Computed values

Q: What does r2SCAN+rVV10 give for the (11-20) surface of cinnabar-type mercuric selenide (top layer Hg, then 2 Se and 2 Hg, from the bulk band edges)?
A: The electron affinity is 4.52 eV.

Task: estimate the r2SCAN+rVV10 with HSE06 band edges result for a N-for-S substitution in S3SeSi2 (space group Cm) (2a site (0.62, 0, 0.32), most favorable growth conditions for the defect) (remark: further charges may be stable).
Answer: formation energy with Fermi level in mid gap 2.29 eV

Task: estimate the DFT-r2SCAN result for the (10-10) surface of Mn3Ni (space group P63/mmc) (ending in MnNi over 2 Mn).
Answer: moment within spheres of topmost atoms (Ni) 0.59 μB and moment within spheres of topmost atoms (Mn) 4.07 μB

Task: estimate the DFT-r2SCAN result for the (110) surface of In4Ir2Y5 (space group Pbam) (top layer half a plane of In, then YIr and, on the other side, top layer half a plane of In, then In).
Answer: mean surface energy 1.21 J/m² and mean tensile surface stress averaged over directions 0.3 N/m